Within ωB97M-V/C-PCM//B3LYP-D4, the aqueous cleavage of the Si-O bond of Si(OH)-O at a corner of the cube Si8O12, whose other corners bear H (a cluster model of SiO2) by H3PO4 (3 further explicit waters, etchant at 1 mol/L, associative path) (remark: this method missed its lab check; the change with temperature is unreliable) is found to have a log10(k_Eyring/s⁻¹) per bond at 80 °C with 1 mol/L etchant of -1.3 and a log10(k_Eyring/s⁻¹) per bond at 160 °C with 1 mol/L etchant of -0.8.
Within PBE0-D3(BJ)/SMD//B3LYP-D4, the aqueous oxidation of the Si-H bond of Si-H on the dimer of a nine-atom cage cut from Si(100) and capped with H (a cluster model of silicon) by H2O2 (explicit solvation by 3 extra waters, 1 molar etchant, oxidation in more than one elementary step) (remark: this method missed its lab check; the change with temperature is unreliable) is found to have a log10(k_Eyring/s⁻¹) per bond at 80 °C with 1 mol/L etchant of -7.2.
Within LC-ωPBE-D3(BJ)/SMD//B3LYP-D4, the wet-etch step in which aqueous H2PO4⁻ breaks the In-O bond of the In2O3 cluster model In(OH)2(H2O)-OIn(OH)2(H2O) (3 additional explicit water molecules, 1 M etchant, pathway in which the metal first binds the incoming group) (remark: this method missed its lab check; the change with temperature is unreliable; the metal has fewer neighbors than in many solids, so may react far more easily than its film; the metal may hold too few waters; ωB97M-V's barriers on metals are below measured ones; forms with a further bridge, which can be much lower, were left out) is found to have a log10(k_Eyring/s⁻¹) per bond at 80 °C with 1 mol/L etchant of 5.9 and a log10(k_Eyring/s⁻¹) per bond at 160 °C with 1 mol/L etchant of 7.1.
Within PBE0-D3(BJ)/SMD//B3LYP-D4, the aqueous cleavage of the Y-O bond of Y(OH)F(H2O)-OY(OH)2(H2O) (a cluster model of Y2O3) by water (3 further explicit waters, in pure water, hydrolysis) (remark: this method missed its lab check; the change with temperature is unreliable; the metal has fewer neighbors than in many solids, so may react far more easily than its film; the metal may hold too few waters; ωB97M-V's barriers on metals are below measured ones; forms with a further bridge, which can be much lower, were left out) is found to have a lg(k/s⁻¹) per bond from Eyring theory in pure H2O at 80 °C of 7.2 and a lg(k/s⁻¹) per bond from Eyring theory in pure H2O at 160 °C of 7.9.